Calculated properties

1. Bi adatom on Cu(100): transition-state theory on r2SCAN+rVV10 (remark: this method missed its lab check on barriers) rate per path of hopping in the easiest direction (25 °C) 800 s⁻¹, rate per path of hopping in the easiest direction (100 °C) 60000 s⁻¹, rate per path of hopping in the easiest direction (250 °C) 8.2e+06 s⁻¹, rate per path of hopping in the easiest direction (400 °C) 1.3e+08 s⁻¹
2. a single Co adatom on Ru(0001) with Au in a quarter of its top layer: transition-state theory on PBEsol with r2SCAN+rVV10's prefactor (remark: not checked against measurements; the added element's arrangement is assumed) rate per path of hopping in the easiest direction (25 °C) 5.2e-05 s⁻¹, rate per path of hopping in the easiest direction (100 °C) 0.12 s⁻¹, rate per path of hopping in the easiest direction (250 °C) 810 s⁻¹, rate per path of hopping in the easiest direction (400 °C) 110000 s⁻¹